Computed values

- ordered In₀.₈₇₅Ga₀.₁₂₅Se₀.₅S₀.₅ in P1, neutral In vacancy (V_In) (site 2 of 7), 32-atom cell: HSE06+D3(BJ) computed largest spacing between adjacent energy levels near the Fermi level 0.963 eV, computed energy separation between the highest filled and lowest empty states 0.000 eV, largest on-site spin moment 0.199 μ_B